Calculated properties

A S-vacancy complex (S_{Si}–V_{Si}) in diamond cubic Si (charge -1, spin 1/2, about Cs symmetry, nucleus: Si with 4 Si at 2.36 Å, 4.09 Å from the atom with the most spin, mean of 2 alike) was studied in DD-PBE0 on HSE06 geometries (remark: sensitive to the k-mesh; the isotropic part lacks core polarization), where its ²⁹Si a_iso equals -16.7 MHz and its anisotropic ²⁹Si hyperfine constant b (A∥ = a + 2b) equals -1.90 MHz.